First-principles data

DFT-PBE gives ordered Sr0.5Ca0.5HfO3 in P4/mmm an a of 5.843 angstrom, a c lattice constant of 4.131 angstrom, a crystallographic density Dx of 6.835 g/cm3 and an avg. NN distance rNN of 2.236 angstrom.

DFT (LDA) gives thiospinel CoNi2S4 in Fd-3m (+2% biaxial strain in the (100) plane) a density of states within about 0.4 eV of the Fermi energy of 0.596 states/eV per atom, an energy relative to the unstrained structure of 7.998 meV per atom and a mean in-plane normal stress in the tension-positive convention of 4.452 GPa.

DFT-PBE gives Ga3Li3NbO8 in R-3m a V/N of 10.5 Å^3/atom.

DFT-PBE gives full-Heusler Co2MnSi a density of states within about 0.2 eV of the Fermi energy of 0.300 states/eV per atom, an average electron speed at the Fermi level of 5.213 10⁵ m/s, a spin polarisation near the Fermi level of 99.69 % and a maximum site-projected spin moment of 2.890 Bohr magnetons. Experimentally, it has an ordered moment of 3.57 μB (Heusler, for Mn).